At the transition-state theory on r2SCAN+rVV10 level, the reaction O-H* + Hf(MeCp)2Me2 → O-Hf(MeCp)2Me* + CH4 (Hf(MeCp)2Me2 = dimethylbis(methylcyclopentadienyl)hafnium) at a full inhibitor layer of (dimethylamino)trimethylsilane (bound by SiMe3(NMe2) + H* → SiC3H9* + C2H7N; 2.8 per nm²) on amorphous SiO2 with 4.1 OH per nm² (1.45 nm² cell, gas at 10 Pa) (remark: not checked against measurements; a spectator ligand has slipped on or left its metal; from a constrained structure, not a true saddle; one patch of a glass that a learned potential made; the slab has a lower form; with estimated vibrations) shows a log10(net TOF / s⁻¹) at 150 °C, without competing reactions of -23.1, a log10(net TOF / s⁻¹) at 250 °C, without competing reactions of -19.2 and a log10(net TOF / s⁻¹) at 350 °C, without competing reactions of -16.5.